Computed values

S1 Se3 Te2 Zr3 (space group P3m1); rev-vdW-DF2; E_form: -1.3 eV atom⁻¹
In6S7 (space group P21/m), -0.75% biaxial strain in the (001) plane; r2SCAN; distance from indium to the furthest atom in its first coordination sphere: 3.078 angstrom; ε_⊥ (normal to the (001) plane): 0.726 %